Computed values

AlAgTeSe [I212121, No. 24] was studied in r2SCAN with spin–orbit coupling, where its valence-band ΔSO equals 0.46 eV, its hole-band spin splitting equals 24 meV, its linear spin-splitting coefficient for holes equals 0.38 eV Å and its magnitude of the conduction-band spin splitting equals 0.00 meV.
Within r2SCAN with spin–orbit coupling, TiUK2O6 [Fm-3m, No. 225] is found to have a valence-band ΔSO of 0.018 eV, a hole-band spin splitting of 0.00 meV, a linear spin-splitting coefficient for holes of 0.00 eV Å, a magnitude of the conduction-band spin splitting of 0.00 meV and a conduction-band spin-splitting constant α of 0.00 eV Å.
Within r2SCAN with spin–orbit coupling, RbAg3ZrSe4 [P-43m] is found to have a valence-band ΔSO of 0.053 eV, a hole-band spin splitting of 0.00 meV and a magnitude of the conduction-band spin splitting of 0.00 meV.
CaBaTe2 [C2/m, No. 12] was studied in r2SCAN with spin–orbit coupling, where its valence-band ΔSO equals 0.83 eV, its hole-band spin splitting equals 0.00 meV, its linear spin-splitting coefficient for holes equals 0.00 eV Å, its magnitude of the conduction-band spin splitting equals 0.00 meV and its conduction-band spin-splitting constant α equals 0.00 eV Å.
Within r2SCAN with spin–orbit coupling, N2H8PdBr6 [Fm-3m, No. 225] is found to have a valence-band ΔSO of 0.28 eV, a hole-band spin splitting of 0.00 meV, a linear spin-splitting coefficient for holes of 0.00 eV Å, a magnitude of the conduction-band spin splitting of 0.00 meV and a conduction-band spin-splitting constant α of 0.00 eV Å.
Within r2SCAN with spin–orbit coupling, copper mercury iodide [P-42m, No. 111] is found to have a valence-band ΔSO of 0.41 eV, a hole-band spin splitting of 0.00 meV, a linear spin-splitting coefficient for holes of 0.09 eV Å, a magnitude of the conduction-band spin splitting of 0.00 meV and a conduction-band spin-splitting constant α of 0.17 eV Å.
Within r2SCAN with spin–orbit coupling, wurtzite MgS [P63mc] is found to have a valence-band ΔSO of 0.082 eV, a hole-band spin splitting of 0.00 meV and a magnitude of the conduction-band spin splitting of 0.00 meV.
Ag6TaNbS8 [P-4m2] was studied in r2SCAN with spin–orbit coupling, where its valence-band ΔSO equals 0.072 eV, its hole-band spin splitting equals 0.00 meV and its magnitude of the conduction-band spin splitting equals 0.00 meV.
Within r2SCAN with spin–orbit coupling, Sn2ZnBeAs4 [I-4, No. 82] is found to have a valence-band ΔSO of 0.32 eV, a hole-band spin splitting of 0.00 meV, a linear spin-splitting coefficient for holes of 0.13 eV Å, a magnitude of the conduction-band spin splitting of 0.00 meV and a conduction-band spin-splitting constant α of 0.16 eV Å.
defect chalcopyrite zinc thiogallate was studied in r2SCAN with spin–orbit coupling, where its valence-band ΔSO equals 0.075 eV, its hole-band spin splitting equals 0.00 meV and its magnitude of the conduction-band spin splitting equals 0.00 meV.
Within r2SCAN with spin–orbit coupling, K2SBr6 [Fm-3m, No. 225] is found to have a valence-band ΔSO of 0.28 eV, a hole-band spin splitting of 0.00 meV, a linear spin-splitting coefficient for holes of 0.00 eV Å, a magnitude of the conduction-band spin splitting of 0.00 meV and a conduction-band spin-splitting constant α of 0.00 eV Å.
Within r2SCAN with spin–orbit coupling, Ca4Ag3CsF12 [Im-3, No. 204] is found to have a valence-band ΔSO of 0.040 eV, a hole-band spin splitting of 0.00 meV, a linear spin-splitting coefficient for holes of 0.00 eV Å, a magnitude of the conduction-band spin splitting of 0.00 meV and a conduction-band spin-splitting constant α of 0.00 eV Å.